Calculated properties

## Cs2CuBi intermetallic (space group Cmcm)
r²SCAN+rVV10 results
volume per atom: 40.9 A^3/atom

## TlMnPO4 (space group P63)
r²SCAN+U results
calculated VBM–CBM gap: 3.68 eV